{"compound": "Ru(C6H6)_ads → Ru_ads + C6H6_ads on ruthenium (0001)", "method": "rev-vdW-DF2", "remark": "DFT didn't follow the whole path", "Ru-C separation at the saddle point for the dissociating bond [Å]": 2.63, "rigid-slab imaginary frequency at the first-order saddle point, given as a positive number [cm^-1]": 57, "net Bader charge of the adsorbate at the transition state [e]": -0.46, "zero-point energy correction to the forward activation energy [eV]": -0.08}